DFT results

Task: estimate the rev-vdW-DF2 result for the reaction CH2CC* + O* → CHCC* + OH* on W(110) (remark: this method missed its lab check).
Answer: activation barrier from the separately adsorbed reactants 1.70 eV